DFT results

[r2SCAN meta-GGA] Cd2OS (space group I-42d), (110) face, 5.8-Å-thick slab: surface energy = 0.62 J/m²
[r2SCAN meta-GGA] Pt4Cu3Al3 (space group P3m1), (11-20) face, 6.2-Å-thick slab: surface energy = 1.48 J/m²
[PET-OMAD-S+D3(BJ) (machine-learned potential)] LiAlSe2 (space group Pna21), (010) surface, 16.5 Å film: surface energy = 0.72 J/m²
[r2SCAN meta-GGA] Ca2Ag (space group I4/mmm), (100) face, 5.5-Å-thick slab: surface energy = 0.75 J/m²
[r²SCAN+D3(BJ)] alpha-uranyl oxide (space group P-3m1), (10-10) face, 9.8-Å-thick slab (remark: doubtful: it includes the strain energy of another functional's geometry): surface energy = 0.87 J/m²
[DFT (PBEsol)] V2ZnN (space group P6_3/mmc), (10-10) face, 5.0-Å-thick slab: surface energy = 2.52 J/m²
[PET-OMAD-S (machine-learned potential)] Au7CuAl2 (space group I4/mmm), (100) face, 6.2-Å-thick slab: surface energy = 1.10 J/m²
[r²SCAN+SOC] cesium hexafluoroiodate(V) (space group R-3), (11-20) face, 4.1-Å-thick slab (remark: doubtful: it includes the strain energy of another functional's geometry): surface energy = 0.11 J/m²
[optPBE-vdW] SrNi2F6 (space group P-31m), (11-20) face, 10.4-Å-thick slab (remark: doubtful: it includes the strain energy of another functional's geometry): surface energy = 0.75 J/m²
[r2SCAN meta-GGA] Y2Pt4InGa (space group P-3m1), (10-10) face, 3.8-Å-thick slab: surface energy = 1.81 J/m²
[MEAM (force field)] Co3Ni (space group Pmmn), (100) face, 4.0-Å-thick slab: surface energy = 1.75 J/m²
[r²SCAN+SOC] LaRuSi2 (space group P2_1/m), (010) face, 8.2-Å-thick slab (remark: doubtful: it includes the strain energy of another functional's geometry): surface energy = 1.47 J/m²